Crystal  Space group  System  Method  Remark  Result  experimental value
F₃HLi₄  Pm-3m, #221  -  GW (G0W0 from r2SCAN)  -  calculated smallest direct gap 11.21 eV  -
Br₆PdSr  R-3, #148  +2% uniaxial strain along [1-100]  GGA-PBEsol  -  energy relative to the unstrained cell 0.455 meV/atom; uniaxial stress, positive in tension 0.254 GPa  -
CuIn₃Mn₂  P4/mmm, #123  -  SOGGA  -  density of states within about 0.2 eV of the Fermi level 0.486 states/eV per atom; spin polarisation near the Fermi level -15.31 %; largest spin moment on one atom 3.017 μB  -
BiInSb2Te6  Imm2  +3.6% shear strain between [001] and [010]  EV93  -  density of states within about 0.2 eV of the Fermi level 0.456 states/eV per atom  -
S  P2₁/c, #14  +2% biaxial strain in the (010) plane, other dimensions held  GW (G0W0 from PBEsol)  -  calculated band gap 3.6 eV  unstrained S (orthorhombic, Fddd): band gap = 2.6 eV
Rb3SbF6  R3  -  PBEsol+D3(BJ)  -  calculated band gap 4.4 eV  -
HfPtMn  I4mm  -  DFT-LDA  -  magnetic moment 0.0 μB/atom  -
Pb₄S₇Sn₃  Imm2, #44  -  r2SCAN meta-GGA  -  lattice constant a 4.175 Å; lattice constant b 5.911 Å; lattice constant c 29.25 Å; density 6.483 g/cm³; mean distance to the nearest neighbour 2.925 Å; shortest distance from Pb to its first shell of neighbours 2.952 Å  -
LiTe₂Yb  R-3m, #166  -  BEEF-vdW  4f levels left out  calculated band gap 1.2 eV  -
Cu₂SiTe₄Zn  Aem2, #39  -  LAK  doubtful: it includes the strain energy of another functional's geometry  energy relative to the I-42m order 3.061 meV/atom  -
AgPt₅  Cmmm, #65  -  EAM (force field)  -  volume 15 Å³/atom  -
Ge₂Pt₂SeTe  P2₁, #4  +2% uniaxial strain along [010], other dimensions held  HSE06 hybrid DFT  -  calculated band gap 0.5 eV  -